Simulation summary

RPBE//rev-vdW-DF2 gives the reaction acac* → CH3C(O)CHC(CH2)O* + H* on Rh(211) (acac: acetylacetonate) an activation energy (E_a) relative to the adsorbed reactant state of 0.82 eV.
r²SCAN+rVV10//rev-vdW-DF2 gives the surface reaction HI_ad → H_ad + I_ad on the Al termination of γ-TiAl(110) (remark: the same calculation in rev-vdW-DF2 missed its lab check; the path may rise further; only an estimate, as no saddle converged; the slab's lower magnetic state isn't used) an activation energy (E_a) relative to the adsorbed reactant state of 0.05 eV and a transition-state energy relative to the gas-phase reactant of -0.23 eV.
RPBE//rev-vdW-DF2 predicts that the reaction (Cp)* → cyclo[CCHCHCHCH]* + H* on Ir(211) has an activation energy (E_a) relative to the adsorbed reactant state of 1.56 eV.
RPBE//rev-vdW-DF2 predicts that the reaction cyclo[CCHCHCHCH]* → CHCHCHCCH* on Ru(10-11) has an activation energy (E_a) relative to the adsorbed reactant state of 0.47 eV.
rev-vdW-DF2 gives the decomposition of chemisorbed or physisorbed SiH2F2 to surface-bound SiH2F and F on Ni/Si-terminated NiSi(111) (remark: this method missed its lab check) an activation energy (E_a) relative to the adsorbed reactant state of 0.61 eV and a transition-state energy relative to the gas-phase reactant of 0.35 eV.
rev-vdW-DF2 predicts that Ta(NH)F* → TaF* + NH* on the N-terminated ε-TaN(10-11) surface (remark: this method missed its lab check; the saddle has no imaginary mode on a rigid slab) has an activation energy (E_a) relative to the adsorbed reactant state of 0.72 eV.
optB88-vdW//rev-vdW-DF2 gives the surface reaction CH3CH(CH)NC(CH3)NCH(CH)CH3_ads → CH3CH(C)NC(CH3)NCH(CH)CH3_ads + H_ads on single-crystal Co(0001) (remark: the same calculation in rev-vdW-DF2 missed its lab check) an activation energy (E_a) relative to the adsorbed reactant state of 0.50 eV.
RPBE//rev-vdW-DF2 predicts that the decomposition of chemisorbed or physisorbed SiH3I to surface-bound SiH2I and H on Co/Si-terminated CoSi(100) (remark: it probably has a faster way to split) has an activation energy (E_a) relative to the adsorbed reactant state of 0.32 eV and a transition-state energy relative to the gas-phase reactant of -0.80 eV.
rev-vdW-DF2 gives CH3CH(ads) → CH3C(ads) + H(ads) on Si-terminated tetragonal WSi2(112) (remark: this method missed its lab check; the surface itself rearranges) an activation energy (E_a) relative to the adsorbed reactant state of 0.74 eV.
RPBE//rev-vdW-DF2 gives the reaction cyclo[C(CC)CHCHCHCH]* → CHCHCHCHCCC* on Mo(110) an activation energy (E_a) relative to the adsorbed reactant state of 0.97 eV.
RPBE//rev-vdW-DF2 predicts that the decomposition of chemisorbed or physisorbed CH3CH2CH2CH3 to surface-bound CH3CH2CH2CH2 and H on Al/Rh-terminated RhAl(110) (remark: the reactant is unbound in this method, so this means little) has an activation energy (E_a) relative to the adsorbed reactant state of 1.01 eV.
rev-vdW-DF2 gives SiI2* → SiI* + I* on Ru/Si-terminated RuSi(110) with the CsCl structure (remark: this method missed its lab check) an activation energy (E_a) relative to the adsorbed reactant state of 0.06 eV and a transition-state energy relative to the gas-phase reactant of -2.67 eV.